First-principles data

tungsten monocarbide [P-6m2], structure type WC, uniaxial strain ⊥ (10-10), laterally clamped
functional: PBEsol
remark: not checked against measurements
ideal strength with lateral strains fixed at zero (first peak in true stress): 76.7 GPa
nominal tensile strain at the stress maximum: 21 %